Simulation summary

When Re6C3N (space group P-6m2) (rich: C) is calculated with r2SCAN, the γ (most stable face and termination, C-rich limit) is 1.00 J/m^2 and the work function Φ for the most stable facet and termination at the C-rich limit is 7.43 eV.
We ran r2SCAN on rhombohedral Ti<sub>8</sub>C<sub>4</sub>N (space group R-3m, rhombohedral) and found that its γ (most stable face and termination, C-rich limit) is 2.01 J/m^2 and its work function Φ for the most stable facet and termination at the C-rich limit is 3.69 eV.
When Ta2Re2C2N (space group P63/mmc) (rich: C) is calculated with r2SCAN, the γ (most stable face and termination, C-rich limit) is 3.05 J/m^2 and the work function Φ for the most stable facet and termination at the C-rich limit is 4.60 eV.
When hexagonal Re<sub>7</sub>CN<sub>2</sub> (space group P-6m2, hexagonal) (rich: C) is calculated with PBEsol, the γ (most stable face and termination, C-rich limit) is 1.34 J/m^2 and the work function Φ for the most stable facet and termination at the C-rich limit is 6.65 eV.